Relaxed structures from a DFT study of Si on C's site near the interface of SiO2 on 4H-SiC(1-100)

They can include metastable forms and reference structures, such as a clean host or a free molecule. Learned potentials proposed many of the starting structures, and made any amorphous part.

A periodic cell (C159H8O138Si225, charge +3, net moment 1 μB), relaxed in HSE06:
530
Lattice="12.3112 10.0772 0 -12.3112 10.0772 0 -0.1149 0.7693 25.09" pbc="T T T"
Si -4.678 5.166 0.199
Si 4.533 5.287 0.197
C -4.542 7.072 0.203
C 7.767 7.074 0.21
C -7.703 7.196 0.171
C 1.495 7.186 0.247
C 4.61 7.198 0.172
H -9.274 10.034 0.186
H 3.041 10.034 0.185
Si -4.683 15.246 0.208
Si 4.534 15.361 0.19
Si 1.486 5.297 0.333
Si 1.485 15.373 0.327
C 1.494 17.262 0.254
Si -1.555 5.148 0.372
C -1.563 7.04 0.375
Si -1.56 15.227 0.372
C -1.566 17.119 0.382
Si 3.032 2.792 1.147
Si -9.252 7.768 1.138
Si -6.141 7.776 1.058
Si 3.06 7.769 1.137
Si 6.17 7.777 1.062
Si 6.102 12.774 1.149
Si 3.033 12.868 1.139
C -6.235 14.66 1.076
C 6.082 14.659 1.067
Si -3.12 2.702 1.242
Si -0.01 2.654 1.175
C -3.151 4.546 1.151
C -0.003 4.541 1.197
C 3.039 4.685 1.209
Si -3.093 7.761 1.202
Si -0.026 7.765 1.188
Si 9.216 7.763 1.208
C -9.265 9.637 1.21
C -0.072 9.642 1.206
C 3.047 9.636 1.21
C -6.141 9.66 1.172
C -3.116 9.658 1.192
C 6.173 9.66 1.175
C 9.197 9.659 1.196
Si -0.012 12.73 1.167
Si -6.214 12.774 1.152
Si -3.124 12.779 1.239
C -3.157 14.624 1.152
C -0.007 14.617 1.189
C 3.04 14.76 1.2
Si -0.027 17.842 1.192
C -0.072 19.721 1.21
Si -10.809 10.279 2.05
Si -7.715 10.287 2.028
Si 1.502 10.279 2.046
Si 4.598 10.288 2.027
C -7.757 12.186 2.026
C 1.532 12.17 2.042
C 4.557 12.185 2.017
C -1.562 2.087 2.088
C 1.533 2.095 2.053
Si -4.644 10.274 2.093
Si -1.585 10.269 2.099
Si 7.669 10.274 2.097
Si 10.727 10.27 2.104
C -4.677 12.169 2.08
C -1.565 12.163 2.081
C 7.639 12.169 2.079
Si -6.196 5.225 2.879
Si -3.125 5.22 2.926
Si 6.109 5.226 2.888
C -6.159 7.125 2.861
C 3.054 7.148 2.931
C 6.149 7.125 2.866
Si -3.132 15.298 2.927
C 3.054 17.225 2.93
Si -0.023 5.21 2.962
Si 3.046 5.262 2.965
C -3.099 7.115 2.957
C -0.022 7.109 2.953
Si -0.027 15.286 2.954
Si 3.047 15.338 2.955
C -3.105 17.193 2.961
C -0.026 17.186 2.954
Si -1.567 2.714 3.842
Si 1.514 2.718 3.827
C -4.662 4.603 3.811
C -1.576 4.601 3.837
C 4.583 4.612 3.83
Si -4.645 7.745 3.808
Si -1.562 7.741 3.836
Si 7.663 7.746 3.813
Si -7.706 7.762 3.781
Si 1.513 7.758 3.825
Si 4.604 7.764 3.784
C -10.811 9.646 3.832
C 1.5 9.644 3.829
C 4.596 9.65 3.812
C -7.717 9.651 3.812
Si -7.74 12.798 3.808
Si -4.66 12.793 3.832
Si -1.57 12.79 3.834
Si 1.512 12.794 3.815
Si 4.574 12.797 3.798
Si 7.655 12.793 3.831
C -4.671 14.681 3.819
C -1.585 14.677 3.825
C 1.511 14.683 3.85
C 4.588 14.688 3.812
Si -1.564 17.818 3.837
Si 1.513 17.834 3.824
C 1.514 4.607 3.868
C -4.643 9.633 3.851
C -1.576 9.629 3.859
C 7.67 9.633 3.856
C 10.736 9.63 3.863
Si -0.033 0.196 4.72
C -0.029 2.095 4.725
Si -9.265 10.274 4.696
Si -6.186 10.275 4.701
Si -3.11 10.27 4.726
Si -0.033 10.273 4.715
Si 3.047 10.275 4.691
Si 6.125 10.276 4.703
Si 9.204 10.27 4.733
C -9.268 12.172 4.718
C -6.2 12.169 4.701
C -3.113 12.167 4.72
C -0.032 12.169 4.711
C 3.044 12.169 4.699
C 6.115 12.168 4.692
C 9.203 12.167 4.725
Si -4.651 5.238 5.583
Si -1.571 5.238 5.607
Si 1.506 5.242 5.632
Si 4.583 5.243 5.597
C -7.716 7.137 5.575
C -4.643 7.129 5.591
C -1.565 7.126 5.616
C 1.508 7.134 5.619
C 4.592 7.137 5.582
C 7.661 7.13 5.597
Si -4.657 15.317 5.591
Si -1.58 15.315 5.594
Si 1.5 15.316 5.614
Si 4.587 15.317 5.579
C -1.572 17.204 5.614
C 1.506 17.211 5.612
Si 6.124 12.796 6.447
Si -3.105 2.718 6.488
Si -0.042 2.72 6.488
Si 3.037 2.721 6.479
C -3.103 4.607 6.491
C -0.034 4.61 6.535
C 3.048 4.613 6.535
Si -9.258 7.753 6.472
Si -6.179 7.756 6.46
Si -3.107 7.756 6.481
Si -0.037 7.758 6.494
Si 3.054 7.762 6.473
Si 6.129 7.762 6.464
Si 9.202 7.758 6.484
C -9.271 9.647 6.481
C -6.182 9.645 6.476
C -3.105 9.644 6.5
C -0.038 9.643 6.497
C 3.041 9.647 6.479
C 6.128 9.646 6.483
C 9.209 9.645 6.508
Si -6.188 12.794 6.457
Si -3.107 12.796 6.483
Si -0.044 12.799 6.472
Si 3.038 12.799 6.458
C -6.202 14.682 6.488
C -3.114 14.685 6.487
C -0.051 14.687 6.5
C 3.048 14.688 6.493
C 6.121 14.681 6.462
Si -0.038 17.831 6.494
C -0.038 19.721 6.499
Si -7.722 10.272 7.333
Si 4.585 10.285 7.335
C -7.726 12.173 7.337
C 1.489 12.176 7.347
C 4.585 12.174 7.314
C -1.564 2.103 7.407
C 1.487 2.099 7.376
Si -10.817 10.274 7.359
Si -4.644 10.277 7.358
Si -1.572 10.283 7.379
Si 1.497 10.286 7.353
Si 7.668 10.28 7.362
Si 10.744 10.28 7.39
C -4.652 12.171 7.354
C -1.57 12.181 7.392
C 7.661 12.171 7.35
C -6.165 7.126 8.233
C 6.134 7.133 8.248
Si -6.185 15.323 8.242
Si 6.123 15.313 8.218
Si -3.106 5.243 8.258
Si -0.054 5.245 8.309
Si 3.052 5.252 8.311
C -3.103 7.134 8.266
C -0.045 7.133 8.297
C 3.053 7.14 8.283
Si -3.107 15.323 8.255
Si -0.064 15.316 8.274
Si 3.046 15.313 8.269
C -3.113 17.215 8.266
C -0.054 17.206 8.282
C 3.053 17.208 8.264
Si 1.46 2.703 9.135
C -4.655 4.608 9.09
Si -7.688 7.725 9.116
Si -4.641 7.759 9.137
Si 1.496 7.782 9.122
Si 4.619 7.777 9.109
Si 7.67 7.771 9.141
C -10.837 9.626 9.141
C -7.707 9.612 9.099
C -4.638 9.646 9.135
C 4.586 9.648 9.113
C 1.486 9.659 9.145
C 7.673 9.652 9.142
Si -7.705 12.79 9.077
Si -4.646 12.799 9.111
Si 1.472 12.804 9.102
Si 4.591 12.808 9.054
Si 7.659 12.8 9.107
C -4.66 14.689 9.11
C 1.478 14.689 9.145
Si 1.495 17.814 9.134
Si -1.574 2.724 9.185
C -1.581 4.619 9.237
C 1.516 4.597 9.245
C 4.586 4.608 9.228
Si -1.597 7.77 9.174
C -1.572 9.656 9.162
C 10.747 9.652 9.176
Si -1.573 12.812 9.17
C -1.599 14.701 9.216
C 4.606 14.692 9.153
Si -1.592 17.838 9.171
Si -9.259 10.152 9.929
C -9.27 12.091 9.854
C 3.043 12.163 9.881
C 6.103 12.169 9.941
Si -6.184 10.265 9.975
Si -3.109 10.293 10.032
Si -0.052 10.309 10.047
Si 3.046 10.286 9.964
Si 6.124 10.294 9.977
Si 9.208 10.291 10.041
C -6.206 12.153 9.954
C -3.125 12.177 10.02
C 9.188 12.172 10.021
C -0.023 2.11 10.129
C -0.028 12.205 10.088
Si -0.041 20.349 10.083
Si -4.672 5.245 10.828
Si -4.637 15.338 10.845
C -7.651 7.131 10.906
C -4.635 7.143 10.923
C 1.494 7.175 10.936
C 4.666 7.181 10.928
C 7.668 7.156 10.928
Si 1.47 15.332 10.91
C 1.502 17.223 10.923
Si -1.639 5.28 11.027
Si 1.364 5.298 10.975
Si 4.795 5.308 10.98
C -1.618 7.169 10.997
Si 4.645 15.315 10.955
Si -1.606 15.355 11.02
C -1.619 17.244 10.978
Si 3.091 7.835 11.65
Si -9.277 12.192 11.587
Si 3.03 12.827 11.569
C -6.172 9.674 11.742
Si -6.229 12.757 11.689
Si 6.061 12.777 11.685
C 3.034 14.704 11.724
Si 3.102 17.767 11.743
C -3.208 4.574 11.789
Si -6.14 7.796 11.809
Si -0.078 7.832 11.789
Si 6.193 7.859 11.832
C -9.247 9.597 11.767
C 3.044 9.648 11.77
C -3.108 9.714 11.824
C -0.06 9.676 11.845
C 6.124 9.715 11.752
C 9.209 9.715 11.834
Si -3.112 12.785 11.787
Si 9.194 12.771 11.788
C 6.201 14.646 11.833
C -3.199 14.664 11.814
Si -0.055 17.835 11.798
Si -0.048 2.743 11.935
Si -3.165 7.84 11.875
Si -0.036 12.875 11.892
C -6.071 14.629 11.871
C -0.063 14.76 11.929
Si -3.143 17.919 11.856
C -0.045 19.702 11.882
C -0.083 4.663 12.005
Si 1.507 10.329 12.605
Si 4.581 10.336 12.626
C -7.79 12.124 12.576
C -4.717 12.204 12.631
C 1.597 12.206 12.593
C 4.498 12.208 12.551
C 7.589 12.218 12.624
C 1.577 2.034 12.692
C -1.594 2.089 12.732
Si -10.785 10.137 12.709
Si -7.69 10.205 12.656
Si -4.669 10.335 12.664
Si 7.639 10.357 12.664
C -1.586 12.201 12.7
Si 3.023 5.253 12.773
Si -1.588 10.337 12.776
Si 10.74 10.287 12.812
O -3.626 4.952 13.135
O 3.253 6.975 13.174
O -3.621 15.018 13.179
O 3.289 17.035 13.206
O -0.098 7.175 13.308
O -0.103 17.199 13.302
O -5.959 7.511 13.437
Si 2.992 15.443 13.432
O 6.375 7.517 13.451
O -3.376 7.582 13.503
Si 7.136 14.536 13.496
O -3.347 17.652 13.478
Si 0.046 5.589 13.636
Si -5.158 14.521 13.557
Si 0.072 15.611 13.631
H -1.648 12.592 13.725
H -1.669 2.483 13.754
O 3.847 4.388 13.847
O 2.096 12.649 13.882
O -5.025 12.902 13.869
O 7.296 12.927 13.857
O 2.079 2.468 13.97
H 4.578 9.841 14.021
H -7.699 9.798 14.072
Si -8.596 12.853 14.06
Si 3.736 12.887 14.085
O 1.68 5.587 14.152
O -10.541 9.614 14.204
O -4.741 9.73 14.173
O 7.598 9.738 14.171
O 1.536 9.918 14.167
O 1.568 15.369 14.16
Si -4.701 8.101 14.333
Si 7.664 8.114 14.316
O -1.574 9.883 14.349
O 3.981 14.499 14.317
O 10.834 9.812 14.376
O -5.727 5.136 14.808
Si 2.517 6.972 14.756
O -0.797 5.146 14.904
O -5.83 15.125 14.877
O -0.868 15.224 14.883
O 4.181 12.106 15.389
O -8.026 12.353 15.432
Si 1.56 8.985 15.462
O 3.706 6.543 15.707
Si 1.802 18.977 15.67
O 2.812 17.702 15.767
O -4.748 7.818 15.919
O 7.682 7.8 15.886
O 0.085 8.562 15.929
Si -1.272 9.474 15.89
Si -1.099 19.459 15.908
O 0.261 18.561 15.954
Si -0.746 14.765 16.437
Si 6.164 15.12 16.365
O -1.152 3.098 16.472
Si -0.843 4.678 16.469
O -1.181 13.207 16.481
Si -5.798 14.982 16.501
O -2.475 8.696 16.573
O 2.465 9.724 16.555
O 5.083 16.315 16.562
O -2.329 18.722 16.623
O -9.939 10.028 16.688
O -0.897 10.714 16.82
O 11.58 10.678 16.78
Si -8.305 7.39 16.87
Si 4.359 12.704 16.878
O 5.642 13.669 16.868
O -4.251 14.905 16.859
O 4.776 8.677 16.986
Si -7.93 12.873 16.964
O 0.757 14.882 17.049
O 0.644 4.906 17.126
O -4.748 5.153 17.112
Si 4.462 7.076 17.061
O -7.638 8.884 17.068
O -6.537 13.661 17.072
O 3.171 3.839 17.235
O -2.037 5.436 17.218
O 5.78 6.182 17.173
Si -3.899 8.327 17.247
Si 8.523 8.273 17.228
O 3.159 13.689 17.28
O -1.761 15.564 17.398
Si -0.483 2.002 17.468
Si -0.58 12.108 17.502
O 1.082 2.387 17.647
Si 3.755 9.839 17.552
Si -8.641 10.04 17.675
O 4.408 11.311 17.711
O 1.007 12.362 17.699
O -7.994 11.516 17.826
Si 1.686 3.873 17.881
Si 1.683 13.832 17.882
Si -3.469 5.479 18.002
O 7.792 9.534 17.983
O -4.595 9.599 18.006
Si -3.26 15.48 17.995
O -3.682 17.051 18.226
O 3.397 6.878 18.256
O -3.685 7.083 18.295
O 3.255 17.113 18.258
O -1.12 2.125 18.93
O 3.252 9.41 19.017
O -1.213 12.262 18.965
O -3.445 4.32 19.142
O -9.076 9.548 19.148
O -3.395 14.403 19.203
O 1.844 4.259 19.425
O 1.828 14.275 19.417
Si 3.37 7.883 19.55
Si 8.031 10.15 19.51
Si -4.305 10.173 19.537
Si -8.958 7.98 19.576
O 9.606 9.749 19.627
O -2.729 9.757 19.62
O -4.422 11.833 19.815
O 7.899 11.814 19.777
O -7.481 7.742 20.164
O 4.831 7.716 20.189
O -0.619 8.124 20.347
Si 8.562 13.284 20.317
O 2.07 7.563 20.405
Si -3.74 13.286 20.362
O -0.608 18.203 20.366
Si -0.985 2.129 20.546
O -5.294 9.284 20.513
O 7.019 9.273 20.478
O 2.095 17.709 20.489
Si -1.009 12.22 20.574
Si -1.638 9.346 20.741
Si -1.626 19.42 20.759
Si 1.224 4.306 20.92
Si 1.227 14.372 20.911
O -0.761 10.684 21.027
O 0.444 15.792 21.048
O -2.382 2.753 21.052
O 0.221 3.053 21.079
O 0.409 5.707 21.064
Si 0.613 7.316 21.065
Si -6.199 8.034 21.1
Si 6.125 8.036 21.104
O 11.551 10.686 21.052
O -2.4 12.812 21.135
O 0.2 13.139 21.102
Si 0.63 17.402 21.086
O -5.378 6.642 21.268
O 6.943 6.648 21.279
O 7.814 14.227 21.445
O -4.512 14.23 21.468
O -2.622 8.954 21.95
O 2.458 4.136 21.981
O 9.683 8.952 21.955
O 2.46 14.202 21.975
Si -4.498 5.616 22.18
Si -4.498 15.697 22.195
O -3.067 6.411 22.365
O -3.066 16.485 22.383
O 5.494 8.343 22.549
O 0.658 7.891 22.559
O -6.831 8.32 22.55
O 0.631 17.956 22.592
Si -2.93 7.877 23.079
O -9.377 8.976 23.139
O 2.943 8.976 23.132
Si -2.933 17.955 23.088
Si 2.755 4.507 23.526
Si 2.757 14.582 23.517
Si 1.411 8.792 23.649
Si -7.839 8.93 23.629
Si 4.478 8.936 23.63
O -4.978 5.445 23.732
O -11.552 10.297 23.702
O 0.758 10.295 23.695
O -7.336 10.489 23.749
O -4.991 15.529 23.743
Si 1.405 18.867 23.658
O 4.099 5.421 23.785
O 4.975 10.496 23.755
O 4.102 15.496 23.778
O 1.466 5.417 23.932
O -4.299 8.233 23.921
O 8.005 8.232 23.927
O -1.818 10.95 23.91
O -4.664 10.984 23.879
O 7.652 10.982 23.881
O 10.496 10.954 23.912
O 1.469 15.493 23.925
H -1.615 5.491 24.055
O -1.655 8.107 24.059
H -1.627 15.573 24.054
O -1.663 18.195 24.07
Si -0.327 1.04 24.581
O 2.867 3.264 24.599
Si -0.328 11.115 24.576
Si -6.139 11.199 24.567
Si 6.177 11.201 24.569
Si -3.241 11.291 24.615
Si 9.074 11.291 24.619
O 2.868 13.339 24.591
O -0.086 2.656 24.791
O -0.09 12.73 24.783
O -6.358 12.805 24.769
O 5.963 12.806 24.765
O -3.23 12.91 24.832
O 9.087 12.91 24.834
